r²SCAN gives RhLaPF [P4/nmm] a formation energy from the elements of -2.4 eV/atom. PET-OMat-S (machine-learned potential) predicts that a (112̄0) slab of AlYMgGe₂ [P3m1] (8.5 Å slab) has a specific surface energy of 0.9 J m-2. r²SCAN predicts that a (101) slab of ZrGeO₄ [I4₁/a] (4.4 Å slab) has an electron affinity (EA) of 3.5 eV. N12 gives the (0001) surface of Lu2O3 [R-3c] (9.8 Å film) a calculated energy band gap of 1.9 eV. When bulk Lu2O3 (cubic, Ia-3) is measured, the band gap is 5.8 eV. r²SCAN+SOC predicts that a Cd atom occupying a Ta lattice site (Cd_Ta) in L12 Rh₃Ta (1 in every 8 substituted) has a D(E) averaged from about 0.4 eV below to about 0.4 eV above E_F of 0.653 states/eV per atom. r²SCAN gives Ga substituting for Zn in ZnInSn [F-43m] (1 in 8) a ΔE_sub of 0.1 eV. r²SCAN gives the (101) surface of Ti5MnRh4 [P4/mmm] (8.7 Å film) (remark: doubtful) a D(E) averaged from about 0.2 eV below to about 0.2 eV above E_F of 0.673 states/eV per atom, a spin polarization near the Fermi level of -5.34 % and a largest atomic spin magnetic moment of 3.948 μ_B. HSE12 gives a (100) slab of SnPtS [Pca2₁] (9.2 Å slab) (remark: doubtful: the k-points may have missed a band edge, or a crossing of bands) an IP of 5.0 eV. r²SCAN predicts that AgW₇ [Cmmm] has a calculated energy band gap of 0.0 eV. HSE predicts that a neutral B antisite on the Ru site (B_Ru) in Ga₂Ru₃Mg₃B [P6̄2m] (cell size N_atoms = 27) has a D(E) averaged from about 0.4 eV below to about 0.4 eV above E_F of 0.231 states/eV per atom. optPBE-vdW predicts that a Sn atom occupying a Mg lattice site (Sn_Mg) in Pt₂LaMg₂ [P2/m] (1 in every 12 substituted) has a D(E) averaged from about 0.4 eV below to about 0.4 eV above E_F of 0.549 states/eV per atom. HISS+SOC gives a (110) slab of WVNbTa [F4̄3m] (6.7 Å slab) a calculated energy band gap of 0.0 eV. GGA-PBEsol predicts that neutral interstitial B (Bᵢ) in Zn₉ScMg₂ [C2/m] (cell size N_atoms = 36) has a D(E) averaged from about 0.4 eV below to about 0.4 eV above E_F of 0.340 states/eV per atom. LDA gives Ru substituting for Si in CdI2-type SiS2 [P-3m1] (1 in 9) (remark: doubtful: it includes the strain energy of another functional's geometry) a ΔE_sub of 1.1 eV. r²SCAN predicts that neutral interstitial Al (Alᵢ) in ordered La₇In₀.₅Al₀.₅ [P4/mmm] (cell size N_atoms = 32) has a D(E) averaged from about 0.4 eV below to about 0.4 eV above E_F of 1.277 states/eV per atom. r²SCAN predicts that the neutral Zr vacancy (V_Zr) (12-fold site) in Bi₂GaZr₆ [P6̄2m] (cell size N_atoms = 27) has a mean radial displacement of the defect's first coordination shell (positive outward) of -0.041 Å and a displacement d_max of the most displaced host atom of 0.358 Å. Stillinger-Weber (force field) predicts that Zn₂Hg₂STe₃ [Cm] (remark: without LO-TO splitting) has a maximum zone-center phonon frequency (no LO-TO splitting) of 389 cm-1. HSEsol predicts that the (10-10) surface of Cs5CuBi2 [R-3m] (5.6 Å film) (remark: doubtful: the k-mesh, or the interpolation on it, may be too coarse) has an IP of 1.5 eV. r²SCAN gives a (010) film of MnFe6Al5 (about 12 Å thick ({110} on the underlying cubic axes), with Mg for the outermost Al) (remark: doubtful) a magnetic moment of 0.9 μB per atom. r²SCAN predicts that NiVBaP₂ [I4̄m2] has a calculated energy band gap of 0.0 eV. PBEsol+DMFT gives the neutral Sb vacancy (V_Sb) in GaNi₄Zr₂Sb [P3̄m1] (cell size N_atoms = 32) a largest persistent d-electron local moment in the paramagnet of 0.073 μ_B and a max. d-shell μ_inst of 1.026 μ_B. HSE predicts that a (001) slab of InCo₄O₈ [F4̄3m] (12.2 Å slab) (remark: doubtful: differences from other cells or methods may come from unequal k-meshes, smearings or other settings) has an IP of 6.6 eV. HSE06+D3(BJ) gives PtNbS₂TeSe [P1] a D(E) averaged from about 0.4 eV below to about 0.4 eV above E_F of 0.362 states/eV per atom. PET-OMat-S+D3(BJ) (machine-learned potential) gives CdBeSi₂P₄ [I4̄] a second-order elastic constant C44 of 66.83 GPa, a Γ-point frequency of the computational cell's topmost phonon branch of 544.9 cm-1, a ν_H of 0.260, a polycrystalline longitudinal sound velocity of 6.817 km/s, a v_t (polycrystal) of 3.882 km/s and a Debye temperature derived from elastic moduli of 486.0 K.